Computed values

We ran r²SCAN+rVV10 on vanadium (V, which isn't a vacancy) on Sb's site in orthorhombic Sb2Se3 (Pnma) (on the 4c site with 5 Se neighbours at a mean 2.84 Å) and found that its Bader charge of the V atom (defect charge +2) is 1.46 e, its Bader charge of the V atom (defect charge +1) is 1.42 e, its Bader charge of the V atom (defect charge 0) is 1.37 e and its Bader charge of the V atom (defect charge -1) is 1.22 e.